Calculated properties

PdNiFe2N [P4/mmm]; r²SCAN; volume 11.2 Å³/atom
Al2CuKCl8 [R-3]; r2SCAN+rVV10; energy above hull 37 meV/atom; cohesive energy 3.65 eV/atom; density 2.54 g/cm³
TiV2PdN [P4/mmm]; r²SCAN; bulk modulus 199 GPa
PuNiYO6 [P-31c]; r2SCAN+U; sizes of spin moments (with spin-orbit coupling, Ni) 1.67 μB; sizes of spin moments (with spin-orbit coupling, Pu) 1.07 μB
NpMnRbO6 [P312], 237Np Mössbauer spectrum; r²SCAN; isomer shift against NpAl2 (Np) -78 mm/s
mullite-type Ga2Fe2Bi2O9; r2SCAN+U; elastic constant (C44) 62.5 GPa; elastic constant (C55) 42.0 GPa; elastic constant (C66) 75.9 GPa
BiBa6Sb2Br3 [C2/m]; r2SCAN+rVV10; field gradient Vzz (Bi) 14.2 ×10²¹ V/m²; field gradient's asymmetry (Bi) 0.02; quadrupole coupling size (Bi) 145 MHz; highest NQR line (Bi) 24.1 MHz; field gradient Vzz (Sb) 6.04 ×10²¹ V/m²; field gradient's asymmetry (Sb) 0.02
Cr2Mn6Ca7SrO23 [P1]; r2SCAN+U shifted to the HSE06 gap; refractive index at 589 nm (nearly perpendicular to the bc plane) 1.93; refractive index at 589 nm (nearly perpendicular to the ab plane) 2.59; refractive index at 589 nm (at 4° from b) 2.67
Pd8LaP2 [C2/m]; r²SCAN; reflectance (450 nm) 54 %; reflectance (550 nm) 54 %; reflectance (633 nm) 59 %; reflectance (650 nm) 60 %
Ba6N3HBr2 [P-3m1]; r2SCAN+rVV10; energy above hull 9 meV/atom; cohesive energy 3.99 eV/atom; density 5.26 g/cm³
LaCaRbCl6 [P-31c]; r2SCAN+rVV10; hole mass (in the ab plane) 16 m_e; hole mass (along c) 4.6 m_e
C22H4F10N4O2 [P-1]; r2SCAN+rVV10; mean Bader charge (C) 0.52 e; mean Bader charge (H) 0.12 e; mean Bader charge (O) -1.12 e; mean Bader charge (N) -0.74 e; mean Bader charge (F) -0.66 e
InPdEu [P-62m], 151Eu Mössbauer spectrum; r²SCAN; isomer shift against EuF3 (Eu) -6.6 mm/s; quadrupole coupling (Eu) 5.63 mm/s; field gradient Vzz (Eu) 4.48 ×10²¹ V/m²
CrInBr4 [Cccm]; r2SCAN+U+rVV10; magnetic moment 0.65 μB/atom
CuYCaSi3 [Fmmm]; r²SCAN; states at the Fermi level per eV per atom of its element (Ca 3d) 0.51; states at the Fermi level per eV per atom of its element (Y 4d) 0.86; states at the Fermi level per eV per atom of its element (Cu 3d) 0.073; states at the Fermi level per eV per atom of its element (Si 3p) 0.17
Al8Pd4La [I4/mmm]; r²SCAN; shear modulus 75.2 GPa; Young's modulus 189 GPa; Poisson ratio 0.25; density 6.04 g/cm³; hydrostatic bulk modulus 127 GPa; universal anisotropy index 0.13